Simulation summary

When the band of the skeletal bend at N bonded to two C and Hf (mixed with the Hf-N stretch of N bonded to two C and Hf; rock of CH3 bonded to N; one mode per cell) at the reacting site before the step O-Hf(C5H5)(NMe2)2* → O-HfH(C5H5)(NMe2)* + MeN=CH2 (earlier: HfCp(NMe2)3 binds at O-H and loses NMe2 as HNMe2) on α-cristobalite SiO2(101) with 4.9 single silanols per nm² (1.6 nm² cell) is calculated with r2SCAN+rVV10 (remark: not checked against measurements), the infrared intensity (per cell, field normal to the surface) is 0.3 km/mol. When the band of the umbrella of GeH3 bonded to Ge (2 modes per cell) at the reacting site after the step Ge2H6(g) → GeH3* + GeH3* (at neighbouring atoms of two dimers in one row (bare Ge and bare Ge)) on otherwise H-covered Si(001)-2×1 (2.4 nm² cell) is calculated with rev-vdW-DF2 (remark: not checked against measurements; the product may have lower forms), the infrared intensity (per cell, field normal to the surface) is 180 km/mol. We ran GGA-PBEsol on the band of the bend of OH bonded to three Zn (the lower in wavenumber of 2 such; one mode per cell) at the reacting site after the step O-H* + SiMe3(NMe2) → O-SiMe3* + HNMe2 on (0001) facet of hexagonal wurtzite ZnO hydroxylated to 5.6 bridging OH sites per nm² (1.1 nm² surface cell) (remark: not checked against measurements; the slab has an unscreened polarization field; the product may have lower forms; rough, from few k-points) and found that its infrared intensity (per cell, summed over both in-plane directions) is 200 km/mol. We ran rev-vdW-DF2 on the band of the antisymmetric deformation of CH3 bonded to N (mixed with the scissor of CH2 bonded to C and N; antisymmetric deformation of CH3 bonded to C; the higher in wavenumber of 2 such; 7 modes per cell) at the reacting site after the step Hf(NEtMe)4 → Hf(NEtMe)3* + NEtMe* on clean β-Si$_3$N$_4$(0001) surface (1.5 nm² surface cell) (remark: not checked against measurements; the product may have lower forms) and found that its infrared intensity (per cell, field normal to the surface) is 20 km/mol. When the band of the Al-N stretch of NH2 bonded to Al (mixed with the motion of the slab's own bonds; 2 modes per cell) at the reacting site before the step N-H* + HfCl4 → N-HfCl3* + HCl on AlN(10$\bar{1}$0) slab with a single H adsorbed on every top-layer N and a single NH$_2$ on every top-layer Al (0.9 nm² surface cell) is calculated with HSE06-D3(BJ) (remark: not checked against measurements), the infrared intensity (per cell, field normal to the surface) is 0.5 km/mol. When the band of the rock of CH3 bonded to N (mixed with the antisymmetric N-C stretch of CH3 bonded to N; skeletal bend at Hf bonded to N and six O; the 3rd highest in wavenumber of 3 such; one mode per cell) at the reacting site after the step SiMe3(NMe2) → SiMe3* + NMe2* on clean ($\bar{1}$11) facet of m-HfO$_2$ (1.3 nm² surface cell) is calculated with GGA-PBEsol (remark: not checked against measurements; the product may have lower forms), the infrared intensity (per cell, field normal to the surface) is 0.3 km/mol. When the band of the Si-H stretch of SiH bonded to two Ge and Si (one mode per cell) at the reacting site after the step Si-H* + Hf(NMe2)4 → Si-Hf(NMe2)3* + HNMe2 on Si$_{0.5}$Ge$_{0.5}$(100)-(2×1) with the single dangling bond of every dimer atom passivated by H (1.2 nm² surface cell) is calculated with rev-vdW-DF2 (remark: not checked against measurements; one random arrangement of the alloy; the product may have lower forms), the infrared intensity (per cell, field normal to the surface) is 18 km/mol. We ran GGA-PBEsol on the band of the Mo-O stretch of O bonded to Al and Mo (one mode per cell) at the reacting site before the step O-MoF5* + H2O → O-MoF4(OH)* + HF (earlier: MoF6 binds at O-H and loses F as HF) on OH-terminated α-Al$_2$O$_3$(0001) with 15.3 bridging OH nm⁻² (1.4 nm² surface cell) (remark: not checked against measurements) and found that its infrared intensity (per cell, field normal to the surface) is 140 km/mol. When the band of the Hf-Cl stretch of Cl bonded to Hf (mixed with the motion of the slab's own bonds; 2 modes per cell) at the reacting site after the step Si-H* + HfCl4 → Si-HfCl3* + HCl on H/4H-SiC(0001) (1 ML, Si on-top sites) (1.0 nm² surface cell) is calculated with r2SCAN+rVV10 (remark: not checked against measurements; the product may have lower forms; less sure, as it couples to atoms that were held), the infrared intensity (per cell, field normal to the surface) is 18 km/mol. We ran r2SCAN+rVV10 on the band of the antisymmetric Mo-F stretch of F bonded to Mo and Ru (one mode per cell) at the reacting site after the step MoF6 → MoF5* + F* on bare Ru(0001) (1.0 nm² cell) (remark: not checked against measurements; the product may have lower forms) and found that its infrared intensity (per cell, field normal to the surface) is 0.1 km/mol. We ran r2SCAN+rVV10 on the band of the N-H stretch of hydrogen-bonded NH3 bonded to Ga (mixed with the N-H stretch of hydrogen-bonded NH2 bonded to Ga; the highest in wavenumber of 3 such; 3 modes per cell) on (0001) surface of GaN with three quarters of the outermost gallium atoms bonded to NH$_2$ and the remainder to NH$_3$ (1.0 nm² surface cell) (remark: not checked against measurements; the slab has an unscreened polarization field) and found that its infrared intensity (per cell, field normal to the surface) is 0.6 km/mol.